First-principles data

Compound & System & Theory & Remark & Result \\
\hline
alpha-cristobalite SiO$_{2}$ (101) surface carrying 4.9 × 10¹⁴ single silanols/cm² & band of the C-C stretch of CH3 bonded to C (mixed with the rock of CH3 bonded to C; antisymmetric N-C stretch of CH2 bonded to C and N; the 3rd highest in wavenumber of 3 such; one mode per cell) at the reacting site after the step O-H* + SiMe3(NEt2) → O-SiMe2(NEt2)* + CH4, 1.6 nm² cell & GGA-PBEsol & not checked against measurements; the product may have lower forms; rough, from few k-points & integrated IR absorption intensity per cell, summed over both in-plane polarisations 13 km/mol \\
MgZnO2 (Pmc21) with W on 6.25% of the Mg sites (1.3×10²¹ cm⁻³) & ordered alloy, periodic array of neutral dopants, at the undoped r2SCAN lattice, site symmetry m, no spin-orbit coupling & HSE06 on r2SCAN geometries & not checked against measurements; another form is close in energy, and other methods may prefer it & majority-spin VB edge shift (doped − undoped), lowest split level -0.227 eV; spectral weight of the lowest component of the split valence band maximum in the majority-spin channel 9 %; ΔE$_{VBM}$ (doped − undoped, 2nd-lowest sublevel, maj. spin) -0.008 eV; majority-spin spectral weight of the second-lowest level of the split valence band edge 75 % \\
aqueous Ti(OH)$_{3}$-OTi(OH)$_{3}$ + H$_{3}$PO$_{4}$ reaction (Ti–O cleavage, TiO$_{2}$ cluster model) & 4 further explicit waters, etchant at 1 mol/L, a path on which the metal first binds the new group & r2SCAN-D4/SMD//B3LYP-D4 & this method missed its lab check; the change with temperature is unreliable; a lower path may exist; the metal has fewer neighbors than in many solids, so may react far more easily than its film; the metal may hold too few waters; ωB97M-V's barriers on metals are below measured ones; forms with a further bridge, which can be much lower, were left out & log10 of the Eyring rate constant per bond (s⁻¹) at 80 °C and 1 M etchant 5.4; log10 of the Eyring rate constant per bond (s⁻¹) at 160 °C and 1 M etchant 6.8 \\
In-Zn-O in the amorphous phase (In:Zn at. ratio 5:1) & O atom (bonded to 4 In; 3.08 Å from the defect) at interstitial H (charge +1; as a hydroxyl; nearest metals In at 2.5 Å, In at 2.6 Å, In at 2.7 Å, In at 2.8 Å and Zn at 2.9 Å) & r²SCAN & such values missed their lab check; a learned potential made the glass & ¹⁷O quadrupolar coupling constant C_Q -1.47 MHz; electric-field-gradient (EFG) asymmetry η 0.50 \\
free-standing wz-AlN(0001) (bulk space group P6_3mc, thickness of 7 cation layers) & 2×2 cell, with 3 × (OH⁻ added on the positive face and H⁺ added on the negative face), doped with 1 Ga for Al per 33 Å² cell, dopants in the middle layers & PBEsol on r2SCAN+rVV10 geometries & not checked against measurements; sensitive to the arrangement of H; its sign can depend on which middle layer the dopants took & dopant-induced shift in the vacuum-level step ΔE$_{vac}$ (P+ surface minus P− surface) -0.08 eV \\
aqueous cleavage of the Si-Si bond of Si(OH)-Si at a corner of a ten-atom cage cut from silicon and capped with H, as on a (111) face (a cluster model of silicon) by water (helped by H3PO4) & 3 further explicit waters, etchant at 1 mol/L, associative path & ωB97M-V/SMD//B3LYP-D4 & this method missed its lab check & electronic energy of the entrance-channel complex relative to the separated-reactant asymptote -52.1 kJ/mol; electronic energy change from the isolated reactants to the first TS (silicon–oxygen bond formation and hydrogen transfer) 40.7 kJ/mol; electronic energy change from the separated reactants to the first intermediate (adduct) 43.3 kJ/mol; ΔE$_{el}$(separated reactants → IM2, bond broken and new group on the central atom) 57.1 kJ/mol; electronic energy of the third transition state (2 hydrogen transfers) with respect to the isolated reactants 60.1 kJ/mol; electronic energy of the post-reactive complex measured from the reactants at infinite separation -109.2 kJ/mol \\
the aqueous cleavage of the In-O bond of In(OH)2(H2O)-OSi(OH)3 (a cluster model of a silicate of In) by H3PO4 & 3 further explicit waters, etchant at 1 mol/L, a path on which the metal first binds the new group & ωB97M-V/C-PCM//B3LYP-D4 & this method missed its lab check; includes the metal's uptake of water; the metal may hold too few waters; forms with a further bridge, which can be much lower, were left out & complexation free energy at 25 °C (reactant complex minus separated reactants) -66.5 kJ/mol; Gibbs free energy of the first transition state (In-O bond formation) relative to the separated reactants at 25 °C -62.3 kJ/mol; ΔG(INT1) at 25 °C relative to separated reactants (scissile bond intact, incoming non-water ligand coordinated to the metal) -95.1 kJ/mol; free energy of the second transition state (2 hydrogen transfers) with respect to the isolated reactants at 25 °C -69.8 kJ/mol; ΔG(IM2) relative to isolated reactants (bond unbroken, new metal-bound group other than H₂O, T = 25 °C) -83.2 kJ/mol; ΔG(TS3, In–O cleavage) vs. separated reactants at 25 °C -59.0 kJ/mol \\
bare Mo(110) slab & one impact of a neutral 50 eV Ar atom, incident along the normal, aimed at a point 0.1 Å from the middle of the widest gap between the top atoms, on a line that passes 1.56 Å from Mo at the top and 1.72 Å from Mo at the top, slab at 0 K, depths below the host's highest atom, negative above it & r2SCAN molecular dynamics & one trajectory, not a mean & kinetic energy of the target slab 27.9 fs into the simulation 4.76 eV; kinetic energy of the target slab 34.1 fs into the simulation 11.12 eV; kinetic energy of the target slab 38.5 fs into the simulation 18.32 eV; kinetic energy of the target slab 66.8 fs into the simulation 23.07 eV; kinetic energy of the target slab 123.9 fs into the simulation 11.53 eV; kinetic energy of the target slab 158.3 fs into the simulation 9.53 eV \\
δ-ZnCl$_{2}$ (100) slab & reaction ZnI2* → Zn vacancy + ZnI2(g) at a top Zn atom (originally bonded to 4 Cl), 1.82 nm² cell & ωB97M-V//r2SCAN+rVV10 & not checked against measurements & energy required for desorption of the etch product 2.44 eV \\
short-circuited Mo(110)/HfO$_{2}$(001)/Mo(110) capacitor with a polar Pca2_1 film & 8 cation planes thick, bcc Mo strained to fit the film, abrupt single-domain model, polarization counted from cubic fluorite, with 1/2 H added for each outermost cation at its top interface, polarized away from the top interface & LDA on r2SCAN+rVV10 geometries & the same calculation in HSE06 missed its lab check & electron barrier height for polarization directed away from the interface 1.46 eV; Schottky barrier for electrons Φ$_{Bn}$ (P toward the contact) 1.99 eV; hole barrier height for polarization directed away from the interface 2.86 eV; E$_{F}$ − E$_{V}$ at the interface that the polarisation points towards 2.33 eV \\
Pbcn-phase Hf$_{0.5}$Zr$_{0.5}$O$_{2}$ with Y and Ta substituting 6.25% and 6.25% of the cations, respectively & clamped to the polar phase's (001) plane at 0% biaxial strain, in its own lowest orientation, one quasi-random Hf14Zr14Y2Ta2O64 cell & GGA-PBEsol & not checked against measurements & energy relative to the polar o-phase (Pca2_1) film 90.6 meV per formula unit \\
the product complex of the gas-phase protolysis Ta(CH3O)3(OH)2 + H2O → Ta(CH3O)2(OH)3 + CH3OH & singlet & PBE0-D3(BJ)//ωB97X-D3(BJ) & not checked against measurements & ΔH(298 K) relative to separated reactants -34.1 kJ/mol \\
amorphous Al2O3 on amorphous In3GaZn2O8 & Al atom (bonded to 3 O at 1.74 to 1.80 Å and 1 N at 1.80 Å; bonded to the added N; 0.4 Å into the amorphous Al2O3 from the interface) at an O vacancy with added N (charge -1; 0.1 Å into the amorphous In3GaZn2O8 from the interface) in a stack & HSE06 & one small model of the interface & ground-state Al partial charge from intrinsic atomic orbitals 1.25 e \\
interstitial H near the interface of HfO2 on In-terminated InP(001) & 6.2 Å into the InP from interface 2, the lower cation-terminated (001) face of InP against HfO2, bonded to 1 P at charge +1, bonded to 1 In at charge -1 & HSE06 & one site in one model; its depth differs with its charge; this method missed its lab check & U_eff = E(q+1) + E(q−1) − 2E(q) at q = 0 -0.73 eV \\
Zr in place of one Ta atom 2.2 Å below the Ta(110) surface & - & rev-vdW-DF2 & this method missed its lab check on pure metals & E$_{f}$(Zr_Ta) with respect to solid Zr and Ta 0.50 eV; segregation energy E$_{seg}$ with respect to the same type of site at a depth of 4.6 Å (negative if this site is favoured) 0.03 eV \\
the aqueous cleavage of the Si-O bond of SiH2(GeH3)-OH (a cluster model of SiGe) by water & 3 further explicit waters, in pure water, associative path & ωB97M-V/C-PCM//B3LYP-D4 & this method missed its lab check & effective activation Gibbs energy at 25 °C (maximum rise above the lowest preceding minimum, reactants included) 97.3 kJ/mol; lg(k/s⁻¹) per bond from Eyring theory in pure H2O at 25 °C -4.3 \\